| Compound | Symmetry | Case | Functional | Remark | Result |
|---|---|---|---|---|---|
| B2 ScZn | Pm-3m | r2SCAN structure | HSE06 | - | ρλ at constant λ 10.9 ×10⁻¹⁶ Ω m² |
| L21 Pd2ZrAl | - | - | r2SCAN with spin–orbit coupling | not checked against measurements; the phonons aren't converged; the lattice has imaginary phonons at 295 K in one or more functionals | ρλ at constant λ 11.3 ×10⁻¹⁶ Ω m² |
| TlMo6S8 | R-3 | r2SCAN structure | r2SCAN | - | resistivity–mean free path product for transport along a, constant-λ approximation 38.6 ×10⁻¹⁶ Ω m²; product of bulk resistivity and electron mean free path for current along c, with constant mean free path 41.9 ×10⁻¹⁶ Ω m²; ρλ product (constant mean free path, from the direction-averaged conductivity) 39.6 ×10⁻¹⁶ Ω m² |
| palladium silver phosphide Pd5AgP | P4/mmm | - | TASK | not checked against measurements | resistivity–mean free path product for transport along a, constant-λ approximation 13.5 ×10⁻¹⁶ Ω m²; product of bulk resistivity and electron mean free path for current along c, with constant mean free path 12.8 ×10⁻¹⁶ Ω m²; (ρ₀λ)_avg, average over transport directions, constant mean free path 13.3 ×10⁻¹⁶ Ω m² |
| LuNiAl | P-62m | r2SCAN structure | LAK | - | resistivity–mean free path product for transport along a, constant-λ approximation 16.8 ×10⁻¹⁶ Ω m²; product of bulk resistivity and electron mean free path for current along c, with constant mean free path 7.14 ×10⁻¹⁶ Ω m²; ρλ product (constant mean free path, from the direction-averaged conductivity) 11.6 ×10⁻¹⁶ Ω m² |
| paolovite (Pd2Sn) | - | r2SCAN structure, axes b < a < c | HSE06 | - | resistivity–mean free path product for transport along a, constant-λ approximation 13.9 ×10⁻¹⁶ Ω m²; ρλ along the b axis at constant λ 12.1 ×10⁻¹⁶ Ω m²; product of bulk resistivity and electron mean free path for current along c, with constant mean free path 18.2 ×10⁻¹⁶ Ω m²; ρλ product (constant mean free path, from the direction-averaged conductivity) 14.4 ×10⁻¹⁶ Ω m² |
| L12 VIr3 | - | r2SCAN structure | r2SCAN | - | ρλ at constant λ 10.7 ×10⁻¹⁶ Ω m² |
| ScNi2Ga | Fm-3m | - | RPBE | not checked against measurements | ρλ at constant λ 8.97 ×10⁻¹⁶ Ω m² |
| Rb-Au compound RbAu5 | P6/mmm | r2SCAN structure | HSE06 | - | resistivity–mean free path product for transport along a, constant-λ approximation 22.7 ×10⁻¹⁶ Ω m²; product of bulk resistivity and electron mean free path for current along c, with constant mean free path 14.4 ×10⁻¹⁶ Ω m²; ρλ product (constant mean free path, from the direction-averaged conductivity) 19.0 ×10⁻¹⁶ Ω m² |
| Li-Mg-Tl compound LiMg2Tl | Fm-3m | r2SCAN structure | r2SCAN | the lattice has imaginary phonons at 295 K in one or more functionals | ρλ at constant λ 24.1 ×10⁻¹⁶ Ω m² |
| LaNi2Sn2 | I4/mmm | r2SCAN structure | LAK | - | resistivity–mean free path product for transport along a, constant-λ approximation 13.4 ×10⁻¹⁶ Ω m²; product of bulk resistivity and electron mean free path for current along c, with constant mean free path 10.7 ×10⁻¹⁶ Ω m²; ρλ product (constant mean free path, from the direction-averaged conductivity) 12.3 ×10⁻¹⁶ Ω m² |
| C14 Laves phase Mg2Cu3Si | - | - | r2SCAN | not checked against measurements | resistivity–mean free path product for transport along a, constant-λ approximation 20.6 ×10⁻¹⁶ Ω m²; product of bulk resistivity and electron mean free path for current along c, with constant mean free path 9.29 ×10⁻¹⁶ Ω m²; (ρ₀λ)_avg, average over transport directions, constant mean free path 14.7 ×10⁻¹⁶ Ω m² |
| CrB-type YSi | - | - | TASK | not checked against measurements | resistivity–mean free path product for transport along a, constant-λ approximation 64.4 ×10⁻¹⁶ Ω m²; ρλ along the b axis at constant λ 35.4 ×10⁻¹⁶ Ω m²; product of bulk resistivity and electron mean free path for current along c, with constant mean free path 8.27 ×10⁻¹⁶ Ω m²; (ρ₀λ)_avg, average over transport directions, constant mean free path 18.2 ×10⁻¹⁶ Ω m² |
| Mo3NiB3 | Cmcm | r2SCAN structure, axes a < b < c | r2SCAN | - | resistivity–mean free path product for transport along a, constant-λ approximation 15.4 ×10⁻¹⁶ Ω m²; ρλ along the b axis at constant λ 13.3 ×10⁻¹⁶ Ω m²; product of bulk resistivity and electron mean free path for current along c, with constant mean free path 14.7 ×10⁻¹⁶ Ω m²; ρλ product (constant mean free path, from the direction-averaged conductivity) 14.4 ×10⁻¹⁶ Ω m² |
| arsenopyrite-type CoSb2 | - | r2SCAN structure, axes b < a < c | HSE06 | - | ρλ product (constant mean free path, from the direction-averaged conductivity) 89.7 ×10⁻¹⁶ Ω m² |
| Ni-Al compound Ni5Al3 | Cmmm | with the a axis shorter than b | LAK | not checked against measurements | resistivity–mean free path product for transport along a, constant-λ approximation 10.2 ×10⁻¹⁶ Ω m²; ρλ along the b axis at constant λ 20.3 ×10⁻¹⁶ Ω m²; product of bulk resistivity and electron mean free path for current along c, with constant mean free path 11.4 ×10⁻¹⁶ Ω m²; (ρ₀λ)_avg, average over transport directions, constant mean free path 12.8 ×10⁻¹⁶ Ω m² |
| L21 Ni2TaAl | - | r2SCAN structure | LAK | the lattice has imaginary phonons at 295 K in one or more functionals | ρλ at constant λ 12.1 ×10⁻¹⁶ Ω m² |
| TiRuSi | Ima2 | r2SCAN structure, axes c < a < b | LAK | - | resistivity–mean free path product for transport along a, constant-λ approximation 19.5 ×10⁻¹⁶ Ω m²; ρλ along the b axis at constant λ 69.3 ×10⁻¹⁶ Ω m²; product of bulk resistivity and electron mean free path for current along c, with constant mean free path 54.3 ×10⁻¹⁶ Ω m²; ρλ product (constant mean free path, from the direction-averaged conductivity) 35.7 ×10⁻¹⁶ Ω m² |
| Ca-Hg compound CaHg2 | P6/mmm | r2SCAN structure | LAK | - | resistivity–mean free path product for transport along a, constant-λ approximation 17.2 ×10⁻¹⁶ Ω m²; product of bulk resistivity and electron mean free path for current along c, with constant mean free path 14.3 ×10⁻¹⁶ Ω m²; ρλ product (constant mean free path, from the direction-averaged conductivity) 16.1 ×10⁻¹⁶ Ω m² |
| BaAl2Ge2 | Pnma | r2SCAN structure, axes b < a < c | r2SCAN | its Fermi surface is small, so slight doping could change this greatly | resistivity–mean free path product for transport along a, constant-λ approximation 325 ×10⁻¹⁶ Ω m²; ρλ along the b axis at constant λ 157 ×10⁻¹⁶ Ω m²; product of bulk resistivity and electron mean free path for current along c, with constant mean free path 643 ×10⁻¹⁶ Ω m²; ρλ product (constant mean free path, from the direction-averaged conductivity) 272 ×10⁻¹⁶ Ω m² |
| NbNiTe5 | Cmcm | r2SCAN structure, axes a < b < c | HSE06 | without dispersion, so weakly bound layers or chains may lie too far apart | resistivity–mean free path product for transport along a, constant-λ approximation 21.0 ×10⁻¹⁶ Ω m²; ρλ along the b axis at constant λ 260 ×10⁻¹⁶ Ω m²; product of bulk resistivity and electron mean free path for current along c, with constant mean free path 37.5 ×10⁻¹⁶ Ω m²; ρλ product (constant mean free path, from the direction-averaged conductivity) 38.5 ×10⁻¹⁶ Ω m² |
| Sr-Co-Al compound SrCo2Al9 | P6/mmm | r2SCAN structure | HSE06 | - | resistivity–mean free path product for transport along a, constant-λ approximation 44.0 ×10⁻¹⁶ Ω m²; product of bulk resistivity and electron mean free path for current along c, with constant mean free path 23.3 ×10⁻¹⁶ Ω m²; ρλ product (constant mean free path, from the direction-averaged conductivity) 34.0 ×10⁻¹⁶ Ω m² |
| La4C2Cl5 | Immm | r2SCAN structure, axes a < b < c | LAK | without dispersion, so weakly bound layers or chains may lie too far apart | resistivity–mean free path product for transport along a, constant-λ approximation 24.4 ×10⁻¹⁶ Ω m²; ρλ along the b axis at constant λ 235 ×10⁻¹⁶ Ω m²; product of bulk resistivity and electron mean free path for current along c, with constant mean free path 3900 ×10⁻¹⁶ Ω m²; ρλ product (constant mean free path, from the direction-averaged conductivity) 65.9 ×10⁻¹⁶ Ω m² |
| La3Os | Pnma | r2SCAN structure, axes c < a < b | PBEsol | - | resistivity–mean free path product for transport along a, constant-λ approximation 33.8 ×10⁻¹⁶ Ω m²; ρλ along the b axis at constant λ 27.1 ×10⁻¹⁶ Ω m²; product of bulk resistivity and electron mean free path for current along c, with constant mean free path 30.9 ×10⁻¹⁶ Ω m²; ρλ product (constant mean free path, from the direction-averaged conductivity) 30.4 ×10⁻¹⁶ Ω m² |
| LiAg2Ge | Fm-3m | - | RPBE | not checked against measurements | ρλ at constant λ 13.1 ×10⁻¹⁶ Ω m² |
| NiAs-type NiBi | - | r2SCAN structure | r2SCAN with spin–orbit coupling | - | resistivity–mean free path product for transport along a, constant-λ approximation 9.40 ×10⁻¹⁶ Ω m²; product of bulk resistivity and electron mean free path for current along c, with constant mean free path 11.7 ×10⁻¹⁶ Ω m²; ρλ product (constant mean free path, from the direction-averaged conductivity) 10.0 ×10⁻¹⁶ Ω m² |
| niobium nickel silicide Nb4NiSi | P4/mcc | r2SCAN structure | r2SCAN with spin–orbit coupling | - | resistivity–mean free path product for transport along a, constant-λ approximation 23.1 ×10⁻¹⁶ Ω m²; product of bulk resistivity and electron mean free path for current along c, with constant mean free path 11.0 ×10⁻¹⁶ Ω m²; ρλ product (constant mean free path, from the direction-averaged conductivity) 16.9 ×10⁻¹⁶ Ω m² |
| LaGeI | P-3m1 | r2SCAN structure | r2SCAN | without dispersion, so weakly bound layers or chains may lie too far apart | resistivity–mean free path product for transport along a, constant-λ approximation 25.6 ×10⁻¹⁶ Ω m²; product of bulk resistivity and electron mean free path for current along c, with constant mean free path 2080 ×10⁻¹⁶ Ω m²; ρλ product (constant mean free path, from the direction-averaged conductivity) 38.2 ×10⁻¹⁶ Ω m² |
| D022 Al3Nb | - | D022 structure | PBEsol | not checked against measurements | resistivity–mean free path product for transport along a, constant-λ approximation 80.0 ×10⁻¹⁶ Ω m²; product of bulk resistivity and electron mean free path for current along c, with constant mean free path 57.0 ×10⁻¹⁶ Ω m²; (ρ₀λ)_avg, average over transport directions, constant mean free path 70.5 ×10⁻¹⁶ Ω m² |
| MoP | P-6m2 | r2SCAN structure | r2SCAN with spin–orbit coupling | - | resistivity–mean free path product for transport along a, constant-λ approximation 13.0 ×10⁻¹⁶ Ω m²; product of bulk resistivity and electron mean free path for current along c, with constant mean free path 9.16 ×10⁻¹⁶ Ω m²; ρλ product (constant mean free path, from the direction-averaged conductivity) 11.4 ×10⁻¹⁶ Ω m² |
| Y-Co-Ga compound Y2CoGa8 | P4/mmm | r2SCAN structure | PBEsol | - | resistivity–mean free path product for transport along a, constant-λ approximation 11.2 ×10⁻¹⁶ Ω m²; product of bulk resistivity and electron mean free path for current along c, with constant mean free path 31.2 ×10⁻¹⁶ Ω m²; ρλ product (constant mean free path, from the direction-averaged conductivity) 14.3 ×10⁻¹⁶ Ω m² |
| L11 PtCu | R-3m | r2SCAN structure | r2SCAN | - | resistivity–mean free path product for transport along a, constant-λ approximation 6.73 ×10⁻¹⁶ Ω m²; product of bulk resistivity and electron mean free path for current along c, with constant mean free path 15.3 ×10⁻¹⁶ Ω m²; ρλ product (constant mean free path, from the direction-averaged conductivity) 8.27 ×10⁻¹⁶ Ω m² |